Calculated properties

Within r2SCAN meta-GGA, a defect pair of a Cl substitutional on O and a C substitutional on Al in corundum (aluminium oxide) (charge +1, C1 symmetry, local vibrational mode: the 2nd highest of 3) (remark: its lab check passed, but had no case like this) is found to have a Δω_harm (¹²C→¹³C at defect C) of -24.7 cm^-1.
A Cr substitutional on La in hexagonal lanthanum(III) oxide [P-3m1] (charge -2, spin 5/2, about C1 symmetry, nucleus: Cr with 2 O at 2.03 Å, part of the defect and with the most spin) was studied in PBEsol on HSE06 geometries (remark: this charge is never the stable one; the ground state is unsure), where its net spin within the atom's Voronoi cell equals 4.286 electrons.
Within DD-PBE0 on HSE06 geometries, Ca on Al's site next to Ti on Al's site in wurtzite AlN [P63mc] (charge +1, spin 1/2, about C1 symmetry, nucleus: Ti with 4 N at 1.85 to 1.93 Å, part of the defect, 4.76 Å from the atom with the most spin) (remark: transition-metal guests' couplings missed their lab check) is found to have an A_iso(⁴⁷Ti) of 0.06 MHz and a ⁴⁷Ti anisotropic hyperfine coupling b (A∥ = a + 2b) of -0.04 MHz.
the gas-phase dissociation Mg(OH)(OtBu) → Mg(OH) + OtBu was studied in CCSD(T)//ωB97X-D3(BJ) (remark: not checked against measurements), where its BDE at 0 K equals 4.29 eV.
Al on Si's site near the interface of SiO2 on Si0.75Ge0.25(001) strained to Si (distance to interface 1 = 1.3 Å, in a-SiO2, O coordination number 4) was studied in HSE06 hybrid DFT (remark: one site in one model; shallow levels aren't counted), where its stable charge state q for EF anywhere in the Si0.75Ge0.25 band gap equals -1 e.
Within transition-state theory on HSE06-D3(BJ)//r2SCAN+rVV10, the etch step (*Ge)(*GeH)(*Si)Si(OH) + HF(g) + HF(g) → (*Ge)(*GeH)(*Si)SiF + HF(g) + H2O(g) (HF replacing OH, with a second HF as the proton's relay) on OH- and H-capped Si0.5Ge0.5(100) (each dimer's Si bearing OH, its Ge bearing H, on alternate sides of the row) (initial bond lengths at one Si site: Si–O 1.66 Å, Si–Si 2.37 Å, Si–Ge 2.39 and 2.46 Å, cell area 1.22 nm²) (remark: r2SCAN+rVV10 missed its lab check on barriers; one random arrangement of the alloy) is found to have a log10 of the first-order rate constant in s⁻¹ for reaction of the adsorbed reactant at 25 °C of -1.5, a log10 of the first-order rate constant in s⁻¹ for reaction of the adsorbed reactant at 250 °C of 4.1 and a log10 of the first-order rate constant in s⁻¹ for reaction of the adsorbed reactant at 600 °C of 7.0.
An O atom (bonded to 1 In and 2 Ga; 3.13 Å from the defect) at interstitial H (charge -1; as H on metal; nearest metals In at 1.9 Å, In at 2.3 Å, Ga at 3.0 Å, Ga at 3.1 Å and In at 3.2 Å) in non-crystalline In-Ga oxide of metal composition In:Ga = 2:1 was studied in HSE06 on r2SCAN geometries (remark: such values missed their lab check; a learned potential made the glass; usually not the lowest form at this charge), where its ¹⁷O QCC (C_Q) equals 5.48 MHz.
Within ωB97M-V//r2SCAN+rVV10, the reaction Y* + 3 HCl(g) + CH3CN(g) → Y vacancy holding 3 H + YCl3(CH3CN)(g) at a top Y atom (originally bonded to 5 O) on clean bixbyite Y2O3(111) (1.94 nm² slab cell) (remark: not checked against measurements) is found to have an overall reaction energy per atom removed of -1.41 eV.
Within r2SCAN on PBEsol geometries, random substitution of rhodium by rhenium in metallic rhodium [Fm-3m] (concentration of 2.9 per 100 host sites) is found to have an estimated relative weight of Rh states in the Fermi-level PDOS of 98 % and an estimated relative weight of Re states in the Fermi-level PDOS of 2 %.
Within rev-vdW-DF2, atomically adsorbed chlorine on O-covered Mo3Si(110) (Si-terminated, initial O coverage 11.8 per nm²) (slab cell with a surface area of 1.35 nm²) (remark: the surface itself rearranges; the layer has a lower arrangement that the search missed) is found to have a smallest bond length between Cl of the adsorbate and Si of the surface of 2.03 angstrom.
Within TASK, substitutional nitrogen (N_O) near the interface in an amorphous Al2O3-on-In3GaZn2O8 stack, both layers amorphous (z = 0.1 Å into a-In3GaZn2O8 (z = 0 at interface 1), bonding neighbors: 1 Al, 1 Ga, 1 In) (remark: one site in one model; a metastable level in HSE06; the glass itself may hold the carrier; includes a wider rearrangement of the stack; not converged with the cell's size; its depth differs with its charge; the same calculation in HSE06 missed its lab check) is found to have a Fermi level above the amorphous In3GaZn2O8 VBM at which charge states +2 and +1 have equal formation energy of 1.49 eV.
Within HSE06 on r2SCAN geometries, an In atom (bonded to 4 O; to 6 O without the defect; 2.56 Å from the defect) at an O vacancy (charge +2; the missing O was bonded to 3 In and 1 Ga; nearest metals Ga at 2.3 Å, In at 2.6 Å, In at 2.6 Å, In at 2.6 Å and Zn at 2.7 Å) in non-crystalline In–Ga–Zn oxide with [In]:[Ga]:[Zn] = 4:1:1 (remark: such values missed their lab check, which had only other elements; a learned potential made the glass) is found to have a ¹¹⁵In quadrupolar coupling constant C_Q of 225 MHz.
Within HSE06 hybrid DFT, a Pd substitutional on La in rhombohedral lanthanum aluminum oxide (Δμi = 0 for all elements, relative to the elemental phases) (remark: a hybrid suits this metal reservoir poorly; not checked against measurements) is found to have a formation energy with the Fermi level at midgap of 9.20 eV, a thermodynamically stable charge state at EF = E_VBM + Eg/2 of -2 e, a formation energy in the +1 charge state with the Fermi level at the valence band maximum of 9.70 eV, a formation energy in the 0 charge state with the Fermi level at the valence band maximum of 10.51 eV, a formation energy in the -1 charge state with the Fermi level at the valence band maximum of 12.30 eV and a formation energy in the -2 charge state with the Fermi level at the valence band maximum of 14.68 eV.
The reaction SiH3CH3(g) → SiH2CH3* + H* (dissociative adsorption) at two top atoms that face each other across a trough (bare Si and bare Si) on otherwise H-covered Si(110) (1.25 nm² cell) was studied in HSE06-D3(BJ)//r2SCAN+rVV10 (remark: not checked against measurements), where its adsorption energy before reaction (negative if bound) equals -0.40 eV and its ΔE_rxn from the separated reactants to the product equals -2.57 eV.
Within HSE06-D3(BJ)//r2SCAN+rVV10 with a CCSD(T) cluster correction, the reaction C3H7* → H* + C3H6(g) (β-hydride elimination; the group's β H atom goes to the Ge atom that bore the alkyl) at the two atoms of one dimer (Ge-C3H7 and Ge-H) on otherwise hydrogen-terminated Ge(001) 2x1 surface (in-plane supercell area 2.56 nm²) (remark: not checked against measurements) is found to have an energy of reaction to the separated products of 1.49 eV, a reaction energy ΔE before by-product desorption, products adsorbed of 1.18 eV and a desorption energy of the gaseous product of 0.30 eV.
Cu2Lu [Imma] was studied in RPBE + Boltzmann transport (remark: the same calculation in r2SCAN missed its lab check), where its a-axis phonon-limited resistivity at 373 K equals 14.8 micro-ohm cm, its ρb(373 K), phonon-limited equals 25.4 micro-ohm cm, its phonon-limited electrical resistivity along c at 373 K equals 29.2 micro-ohm cm and its phonon-limited electrical resistivity at 373 K, averaged over directions equals 21.3 micro-ohm cm.
Within r2SCAN + harmonic transition-state theory, a Si dangling bond (backed by two O and one Si) near the interface of SiO2 on Si(111) (1.4 Å into the amorphous SiO2 from interface 1, total charge 0, reaction: Si• + HCl → Si-Cl + H) (remark: one path at one site in one model; the released atom ends up bonded, not free; more than one step, with one saddle converged; only H's modes are counted; no tunnelling; not checked against measurements) is found to have a ratio of reverse rate constants for H and D, kr(H)/kr(D), at 125 °C of 3.3 and a ratio of reverse rate constants for H and D, kr(H)/kr(D), at 400 °C of 2.0.
A Hg substitutional on Mg in magnesium monoxide (charge +1, spin 1/2, about D4h symmetry, nucleus: O with 5 Mg at 2.09 to 2.17 Å and 1 Hg at 2.17 Å, 2.17 Å from the atom with the most spin, mean of 4 alike) was studied in r2SCAN on HSE06 geometries (remark: in a test radical the isotropic part was over 25% off the all-electron value), where its ¹⁷O Fermi contact term equals -44.6 MHz and its ¹⁷O anisotropic HFCC A_aniso (A∥ = A_iso + 2A_aniso) equals -29.5 MHz.
Within rev-vdW-DF2, the reaction AlH(CH3)2* → AlH(CH3)* + CH3* on Al-terminated Al3Ta(110) precovered with 3.6 N(CH3)2 per nm² (slab cell with a surface area of 1.4 nm²) (remark: this method missed its lab check on clean surfaces' barriers; an adsorbed state may be short-lived; the layer rearranges into a higher form than its reference, and a lower one may exist; only an estimate, as no saddle converged) is found to have a reverse barrier height, Eb,rev, from products at infinite separation on the surface of 0.78 eV.
A defect pair of a P substitutional on Te and a P substitutional on Te in cadmium(II) telluride (charge +2, C1 symmetry, further mode above the host's phonon bands: the 2nd highest of 3, largest on a Cd with 3 Te as neighbours) was studied in r2SCAN meta-GGA, where its harmonic frequency ω equals 171 cm^-1.
a freestanding (101)-oriented tetragonal HfO2 (P42/nmc) thin film with a thickness of 5 cation layers (HCl adsorbed on both surfaces at 3 per 45 Å² each, indexed to lattice parameters 3.6, 3.6 and 5.2 Å) was studied in LDA on r2SCAN+rVV10 geometries (remark: not checked against measurements; the bare film is only metastable; it may have no barrier to the lower form; only metastable), where its binding energy per adsorbed HCl relative to the pristine film (negative for favorable binding) equals -1.515 eV.
A defect pair of a Sc substitutional on Hf and a F substitutional on O in ordered Hf0.5Zr0.5O2 [Pc] (polar orthorhombic phase, Hf and Zr in alternate (001) planes, charge -1, spin 1/2, on the O site with 2 Hf and 1 Zr at a mean 2.11 Å, about C1 symmetry, nucleus: Zr with 6 O at 2.08 to 2.27 Å and 1 F at 2.34 Å, with the most spin) was studied in PBEsol on HSE06 geometries (remark: not checked against measurements; the sign means little, as η is near 1), where its ⁹¹Zr nuclear quadrupole coupling constant (NQCC) equals -40.6 MHz.
A Sn atom (in H2Sn; bonded to 2 H, and to 3 Cu of the surface) of reacted SnH4 (split into H2Sn (on Cu) and 2 × H (on Cu)) on pristine Cu(111) (adsorbed at a surface density of 1.14 × 10¹⁴ per cm²) was studied in RPBE ΔSCF on r2SCAN+rVV10 geometries (remark: its lab check passed, but had no case like this; its calibration, in a metal, may not carry over; other products may be lower), where its Sn 3d5/2 binding energy (referenced to the Fermi level, calibrated to one measured line) equals 484.92 eV.
Within r2SCAN-D4//ωB97X-D3(BJ), the gas-phase dissociative electron attachment e⁻ + Hf(OMe)4(OMe2) → Hf(OMe)3(OMe2)⁻ (as loosely held pieces) + OCH3 (remark: not checked against measurements) is found to have a thermochemical threshold Eth(0 K) of 4.87 eV.